α-cristobalite SiO2(101) with 4.9 single silanols per nm², etch step (*O)2SiF2 + HF(g) + NH3(g) → (*O)SiF3 + *OH + NH3(g) (HF breaking the Si-O back bond, with NH3 as the proton's relay; once the site has reacted with 1 HF), 1.63 nm² cell | rev-vdW-DF2//r²SCAN+rVV10 (remark: not checked against measurements; a proton is already shared or passed in the adsorbed state) | co-adsorption energy of both molecules before reaction (negative if bound): -1.65 eV